Computed values

transition-state theory on rev-vdW-DF2//r2SCAN+rVV10 (no better than guessing on published processes) run on bare Cu(111) vs. amorphous HfO2 with 6.7 F per nm², initial uptake of methoxo(methyl)bis(methylcyclopentadienyl)hafnium with no inhibitor, at 10 Pa precursor (remark: this method missed its lab check on sticking probabilities; first steps on ideal surfaces, not a film's selectivity; one patch of a glass that a learned potential made; the limits are for a further step that takes 1 s or no time; the slab has a lower form; this approach missed its lab check on selectivity; uptake on Cu(111) may be too high; uptake on fluorinated HfO2 is rough) finished: lower limit of log10 of the uptake rate on copper (111) over that on fluorinated HfO2 at 150 °C = -11.7, lower limit of log10 of the uptake rate on copper (111) over that on fluorinated HfO2 at 250 °C = -9.3, lower limit of log10 of the uptake rate on copper (111) over that on fluorinated HfO2 at 350 °C = -8.0, log10 uptake-rate ratio Cu(111) / fluorinated HfO2, upper limit, at 150 °C = 4.6, log10 uptake-rate ratio Cu(111) / fluorinated HfO2, upper limit, at 250 °C = 6.2, log10 uptake-rate ratio Cu(111) / fluorinated HfO2, upper limit, at 350 °C = 7.3